At the optB88-vdW level, SrAs [P-6m2] (remark: doubtful) shows a density of electronic states g(E) within roughly 0.2 eV on either side of the Fermi level of 0.043 states/eV per atom. At the HSE12 level, RhGa₄ [P4̄2₁c] shows a density of electronic states g(E) within roughly 0.2 eV on either side of the Fermi level of 0.195 states/eV per atom. According to HISS, a slab cut parallel to the (100) plane of HfGe₂BiO₈ (thickness ~10 Å, Se replacing the outermost O atoms) (remark: doubtful) has a density of electronic states g(E) within roughly 0.2 eV on either side of the Fermi level of 0.082 states/eV per atom. According to DFT (PBEsol), La₂Ni₂GeSi (112̄0) [P6̄m2] (t_film = 4.1 Å) has a density of electronic states g(E) within roughly 0.2 eV on either side of the Fermi level of 1.429 states/eV per atom.